First-principles data

Calculations on a surface Co atom (bonded to H and 9 Co; level with the adsorbate-free surface's top heavy atom; one of 2 alike) beside the adsorbed product of the step OH* → O* + H* (earlier: OH is adsorbed alone) on clean Co(0001) surface (adsorption density 1.19 nm⁻²) with RPBE ΔSCF on r²SCAN+rVV10 geometries (remark: its calibration, in a metal, may not carry over; the product may have lower forms; about the mean of a spin-split line) yield a binding energy of the Co 2p3/2 photoemission line (zero at the Fermi level, calibrated using one measured line) of 778.12 eV.